DFT-r2SCAN run on Tl3Al13S21 (Cm, no. 8) finished: mean Tl Bader volume = 33.9 Å³, mean Al Bader volume = 5.2 Å³, mean S Bader volume = 33.0 Å³
DFT-r2SCAN run on Ca2Rh3PtSi4 (P-4m2, no. 115) finished: mean Ca Bader volume = 12.6 Å³, mean Rh Bader volume = 21.4 Å³, mean Pt Bader volume = 23.0 Å³, mean Si Bader volume = 13.7 Å³
r2SCAN+rVV10 run on C24H28N4O4 (P-1, no. 2) finished: mean C Bader volume = 9.4 Å³, mean H Bader volume = 6.2 Å³, mean O Bader volume = 14.8 Å³, mean N Bader volume = 11.4 Å³
DFT-r2SCAN run on Ti4GaSn (C2/m) finished: mean Ti Bader volume = 14.1 Å³, mean Ga Bader volume = 21.0 Å³, mean Sn Bader volume = 25.7 Å³